Simulation summary

Formula  Functional  Remark  Adsorption energy from the free atom (negative if bound) [eV]
single Co adatom on 0.25 ML N/Co(0001)  RPBE  the same calculation in r2SCAN+rVV10 missed its lab check on metal adatoms; the added element's arrangement is assumed  -3.266
a single Al adatom on Ni(111)  r2SCAN+rVV10  this method missed its lab check on metal adatoms  -4.153
a single Cr adatom on bare θ-TaN(0001), ending in Ta  RPBE  the same calculation in r2SCAN+rVV10 missed its lab check on metal adatoms  -3.042
single Ru adatom on Ta(110) with 0.25 ML W substituted into the top layer  RPBE  the same calculation in r2SCAN+rVV10 missed its lab check on metal adatoms; the added element's arrangement is assumed  -6.474
single Cu adatom on 0.25 ML S/Cu(100)  RPBE  the same calculation in r2SCAN+rVV10 missed its lab check on metal adatoms; the added element's arrangement is assumed  -2.464
Hf/Ru(0001) (single adatom)  PBEsol  the same calculation in r2SCAN+rVV10 missed its lab check on metal adatoms  -7.851
one Cu adatom on the Ir(111) surface biaxially compressed by 3%  PBEsol  the same calculation in r2SCAN+rVV10 missed its lab check on metal adatoms  -3.484
a single Ru adatom on W(110) under 3% of biaxial tension  r2SCAN+rVV10  this method missed its lab check on metal adatoms  -6.751
single Al adatom on monolayer MoS2  HSE06+D3(BJ)//r2SCAN+rVV10  the same calculation in r2SCAN+rVV10 missed its lab check on metal adatoms; the program warned about an electronic state  -1.715
single Al adatom on Al(111) with 25% of the surface-layer atoms replaced by Si  PBEsol  the same calculation in r2SCAN+rVV10 missed its lab check on metal adatoms; the added element's arrangement is assumed  -3.220
a single Rh adatom on Si(100)-(2×1), with one Cl on each dimer atom  PBEsol  the same calculation in r2SCAN+rVV10 missed its lab check on metal adatoms; the adatom is metastable, as it's lower once it enters or rearranges the surface; it lies within the top layers, so is no ordinary adatom  -5.398
single Rh adatom on Rh(111) with 25% of the surface-layer atoms replaced by Pd  r2SCAN+rVV10  this method missed its lab check on metal adatoms; functionals disagree on its spin; the slab's magnetism may be an artefact; the added element's arrangement is assumed  -4.238
isolated Cu adatom on a pseudomorphic Ag monolayer on Mo(110)  PBEsol  the same calculation in r2SCAN+rVV10 missed its lab check on metal adatoms; the clean slab's structure differs between functionals; the added element's arrangement is assumed  -2.987
adsorbed C monomer on clean α-Al2O3(0001)  r2SCAN+rVV10  not checked against measurements  -2.380
Ru/Mg(0001) (single adatom)  PBEsol  the same calculation in r2SCAN+rVV10 missed its lab check on metal adatoms; the adatom is metastable, as it's lower once it enters or rearranges the surface; functionals disagree on its spin  -4.184